{"formula": "InGaZnO4 in a low-density amorphous state at 5.24 g/cm³", "case": "Zn atom (neighbours O at 1.97, 2.00 and 2.04 Å; H at 1.63 Å; nearest metal Zn at 2.67 Å; 1.63 Å from the defect) at an O vacancy holding two H (charge +2; as one H on metal and a hydroxyl; the missing O was bonded to 2 In and 2 Zn; nearest metals Zn at 1.9 Å, Zn at 2.0 Å, In at 2.3 Å, In at 2.7 Å and Ga at 3.5 Å)", "xc": "LAK ΔSCF on r²SCAN geometries", "remark": "not checked against measurements; a learned potential made the glass; without the cell's charged background, about 0.2 eV higher per unit of positive charge", "Zn 2p core-level binding energy shift relative to the Zn average in the defect-free film [eV]": 0.66}